| Formula | System | Method | Remark | Result |
|---|---|---|---|---|
| SiHCl₃/RhSi(011) (MnP-type, b < a < c setting, Si-terminated) with 10.1 F/nm² preadsorbed | 1.58 nm² cell | rev-vdW-DF2 | the surface itself rearranges; the layer rearranges into a lower form than its reference; may include a further rebuilding of the surface | longest Cl-Si bond length within the adsorbate 2.08 Å; Si-H bond length within the adsorbate 1.47 Å |
| interstitial O near the interface of amorphous La2O3 on amorphous SiO2 | 4.4 Å into the amorphous La2O3 from interface 1, bonded to 2 La + 1 Si at charge +2, bonded to 2 La + 1 Si at charge -2 | r2SCAN | one site in one model; a metastable level in HSE06; includes a wider rearrangement of the stack; the defect moves or rebonds away from this site; the same calculation in HSE06 missed its lab check | transition level above valence band of amorphous La2O3 (0/-1) 1.62 eV |
| bilayer of boron phosphide on MoSSe (S-Mo-Se from the bottom) midway between AbA Bc and AbA Ca stacking | sites lettered from the bottom, anions in capitals, strained to a common lattice | optB86b-vdW | not checked against measurements; sensitive to the choice of valence shells | energy relative to AbA Bc stacking 29.77 meV per unit cell; interlayer spacing between the facing atomic planes 3.540 Å |
| a-InGaZnO (In:Ga:Zn = 2:1:2) | In atom (neighbours O at 2.17, 2.18, 2.18, 2.22, 2.22 and 2.43 Å; nearest metal In at 3.09 Å; 3.34 Å from the defect) at interstitial H (charge +1; as a hydroxyl; nearest metals Ga at 2.4 Å, Zn at 2.4 Å, Ga at 2.9 Å, Zn at 3.0 Å and In at 3.3 Å) | LAK on r²SCAN geometries | such values missed their lab check, which had only other elements; a learned potential made the glass; the sign means little, as η is near 1 | quadrupole coupling C_Q of ¹¹⁵In 151 MHz; field-gradient asymmetry η 0.97 |